First-principles data

r²SCAN-D4/SMD//B3LYP-D4 run on Si-O scission by HF with HCl (aqueous, SiO2 modeled as the cluster Si(OH)3-OSi(OH)3), 3 more waters included explicitly, 1 mol dm⁻³ etchant with its components already associated, proceeds associatively (remark: this method missed its lab check; the change with temperature is unreliable) finished: log10 of the Eyring rate constant per bond (s⁻¹) at 80 °C and 1 M preassociated etchant = 4.7
ωB97X-D3(BJ) run on gaseous Ti((CH3)3CNH)Cl3 finished: dipole moment = 4.30 D
HSE06 on r²SCAN geometries run on a-InGaZnO (In:Ga:Zn = 5:1:6), O atom (bonded to 4 In; 3.18 Å from the defect) at an O vacancy (charge +2; the missing O was bonded to 2 In and 2 Zn; nearest metals In at 2.5 Å, Zn at 2.6 Å, Zn at 2.6 Å, Zn at 2.6 Å and In at 2.7 Å) (remark: such values missed their lab check; a learned potential made the glass) finished: ¹⁷O quadrupole coupling constant (C_Q) = 3.92 MHz
r²SCAN+rVV10 run on clean (110)-oriented RuAl surface, surface Ru atom (bonded to 6 Al and 4 Ru, and to Cl of the adsorbate; level with the adsorbate-free surface's top heavy atom; one of 2 alike) beside reacted InCl3 (split into ClIn (on Ru) and 2 × Cl (on Al and Ru)), adsorption density 1.00 nm⁻² (remark: other products may be lower) finished: minimum Ru–Al bond length = 2.53 angstrom, distance from Ru to its farthest bonded Al neighbor = 2.65 angstrom, shortest Ru–Ru bond length = 2.89 angstrom, d_max(Ru–Ru) = 3.09 angstrom, bond length between surface Ru and adsorbate Cl = 2.49 angstrom
r2SCAN run on a-InGaZnO (In:Ga:Zn = 3:1:2), O atom (bonded to 4 In; 3.05 Å from the defect) at interstitial H (charge -1; as H on metal; nearest metals Zn at 1.7 Å, In at 1.9 Å, Ga at 2.4 Å, Zn at 3.2 Å and In at 3.3 Å) (remark: not checked against measurements; a learned potential made the glass; usually not the lowest form at this charge; without the cell's charged background, about 0.2 eV higher per unit of positive charge; with the core hole its sign may differ) finished: O 1s binding energy shift in the initial-state approximation, relative to the O mean in the pristine film = 0.34 eV, O 1s binding energy shift without final-state effects, relative to the same atom in the absence of the defect = -0.07 eV
r²SCAN+rVV10 run on one tungsten atom on a suspended hexagonal BN single layer with one boron monovacancy, TS for passing through the sheet finished: distance from the sheet's mid-plane = 0.07 angstrom, Bader charge on the W atom = 1.53 e, atomic moment of tungsten by Hirshfeld analysis = 0.68 Bohr magnetons, net spin magnetization = 1 Bohr magnetons, minimum W–N separation = 1.86 angstrom, minimum W–B separation = 2.43 angstrom
HSE06-D3(BJ) on r²SCAN+rVV10 geometries run on H2S/porous graphene (one molecule, free-standing sheet, one C6 ring removed, 6 rim atoms with one H each) (remark: r2SCAN+rVV10 missed its lab check on the few such cases measured) finished: E_ad at the equilibrium physisorption distance (negative means bound) = -0.330 eV
RPBE run on a 4-atom Co cluster on Ru(0001), unreacted with the surface (remark: the same calculation in r2SCAN+rVV10 missed its lab check) finished: energy of the heaped or upright form less the flat-lying form = 0.91 eV
HSE06 on r²SCAN+rVV10 geometries run on antipolar o-HfO2 (Pbca) with 3.12% Ba cation substitution compensated by 1.56% vacancies on the O sublattice, on a (001) polar-phase template at +1% epitaxial strain, in its own energetically favored orientation, one Hf31BaO63 quasirandom configuration (remark: not checked against measurements) finished: ΔE relative to the polar Pca2_1 film = -15.1 meV per formula unit
optB88-vdW on rev-vdW-DF2 geometries run on clean monoclinic ZrO2(-111), ordered monolayer of the carboxylic acid C3H6O2 (R-COOH → RCOO* + H*, R = ethyl, H* on a surface anion), 4.51 molecules/nm², 2 per cell (remark: not checked against measurements) finished: energy change per molecule on reaction of the gas with the uncoated surface (negative if energy is released) = -2.15 eV
LDA run on zinc blende Al0.83Sc0.17N doped with 8.33% In on the cation sites, stress-free, Al36Sc8In4N48 SQS supercell, one configuration (remark: not checked against measurements) finished: E − E_wz = 58.7 meV per formula unit
PBEsol ΔSCF on r²SCAN+rVV10 geometries run on a-SiO2 (4.1 F/nm²), Hf atom (bonded to 4 Cl, and to F of the surface) of intact adsorbed HfCl4, adsorption density 0.69 nm⁻² (remark: its lab check passed, but had no case like this; one small patch, and a learned potential made the glass; the surface is metastable, as it has a lower form; its calibration, in a metal, may not carry over; less sure for a transition metal in a compound) finished: Hf 4f7/2 binding energy (referenced to the vacuum level of the adsorbate-free surface, calibrated to one measured line) = 23.21 eV